r²SCAN+D3(BJ) gives Y2InSc3O6 (yttrium indium scandium oxide) (C2/m, #12) an E_form of -2.75 eV atom⁻¹.
optB88-vdW gives ZrAuAg2 intermetallic (I-4m2, #119) (remark: doubtful: it includes the strain energy of another functional's geometry) an E_form of -0.24 eV atom⁻¹.
DFT (PBEsol) gives ScCu4Zn intermetallic (F-43m, #216) an E_form of -0.23 eV atom⁻¹.
DFT (PBEsol) gives TaNbC (tantalum niobium carbide) (P31m, #157) an E_form of -0.59 eV atom⁻¹.
r²SCAN+SOC gives Ag4Ti2SeSTe4 (Cm) an E_form of -0.49 eV atom⁻¹.
DFT (r2SCAN) gives BaAg2P2 (barium silver phosphide) (I4/mmm, #139) an E_form of -0.54 eV atom⁻¹.
DFT (r2SCAN) predicts that Co2Ni2GeSi (P4mm, #99) (remark: doubtful) has an E_form of -0.17 eV atom⁻¹.
DFT-LDA predicts that Ba2Hg intermetallic (I4/mmm, #139) (remark: doubtful: it includes the strain energy of another functional's geometry) has an E_form of -0.40 eV atom⁻¹.
optB88-vdW predicts that In4GeSb2Te (I-42m, #121) has an E_form of -0.14 eV atom⁻¹.
DFT (PBEsol) predicts that Sc2Mn2Ni3Ru intermetallic (Fmmm, #69) has an E_form of -0.21 eV atom⁻¹.
DFT (r2SCAN) predicts that Sr2AuAl7 intermetallic (P-4m2, #115) has an E_form of -0.37 eV atom⁻¹.
rSCAN gives RhRu2Al3 (P4/mmm) (remark: doubtful: it includes the strain energy of another functional's geometry) an E_form of -0.86 eV atom⁻¹.
Measurements on AgInTe2 (I-42d) find a formation enthalpy of -123 kJ/mol. MS2 gives AgInTe2 (silver indium telluride) (I-42m, #121) (remark: doubtful: it includes the strain energy of another functional's geometry) an E_form of -0.16 eV atom⁻¹.
DFT (PBEsol) predicts that TaTi2 intermetallic (Cmmm, #65) has an E_form of 0.10 eV atom⁻¹.
DFT-LDA predicts that Ba3SnTe4 (barium tin telluride) (Pm-3m, #221) has an E_form of -1.36 eV atom⁻¹.
BEEF-vdW predicts that Be3ZnS3Se (R3m, #160) has an E_form of -0.91 eV atom⁻¹.
RPA@PBEsol predicts that VCu3 (Pm-3m) (remark: doubtful: it includes the strain energy of another functional's geometry) has an E_form of 0.24 eV atom⁻¹.
PET-OMat-S (machine-learned potential) gives Ca2AuPd intermetallic (Fm-3m, #225) an E_form of -0.74 eV atom⁻¹.
PET-MAD-S 1.6 (machine-learned potential) predicts that Zr2TiAg (P42/mmc) has an E_form of 0.04 eV atom⁻¹.
PET-OMat-S (machine-learned potential) predicts that Mg2PH (R-3m, #166) (remark: doubtful: it relaxed to a cell whose proportions differ from the given one's by over 8%) has an E_form of -0.26 eV atom⁻¹.
r²SCAN+D3(BJ) predicts that Y2Sc2InN5 (R3m) has an E_form of -1.68 eV atom⁻¹.
SevenNet-0 (machine-learned potential) predicts that Li2Ga2SeS3 (C2, #5) has an E_form of -1.00 eV atom⁻¹.
MACE-MPA-0 (machine-learned potential) predicts that Ga3AlSb3N (Pmm2, #25) has an E_form of -0.11 eV atom⁻¹.
AM05 gives Hf2As2Se (P-3m1, #164) (remark: doubtful: it includes the strain energy of another functional's geometry) an E_form of -0.57 eV atom⁻¹.